DFT results

Crystal & Space group & Method & Uniaxial spin fraction at the CB edge (HSE06) [%] & Conduction-band-edge spin splitting calculated with HSE06 [meV] & HSE06 band gap including spin-orbit coupling [eV] & Proportion of spin along one axis at the top of the valence band (HSE06 functional) [%] & Valence-band-edge spin splitting calculated with HSE06 [meV] & VBM k-linear spin-splitting strength (HSE06+SOC) [eV Å] \\
\hline
TlBaPbBiAsF5 & P3m1 & HSE06 with spin-orbit coupling & 50 & 152 & 0.69 & 50 & 44 & 0.69 \\